Compound; Space group; System; Theory; Volume [Å³ per atom]
Nb4B2SnO; P-6m2; -; DFT (LDA); 14
YZrP2; R-3m; -; DFT (r2SCAN); 20
RbScZnBrCl5; P1; -; DFT (r2SCAN); 30
KNaZn2Bi2; P4mm; -; AM05; 29
YZn2Ga2; I4/mmm; under 1.5 GPa pressure; vdW-DF3-opt2; 18
Cs4TlI4Cl; I4; -; PET-OMat-S (machine-learned potential); 55
PtCu5; P2/m; -; DFT-PBEsol; 12
SrAg2AlGe; Imm2; -; HISS; 22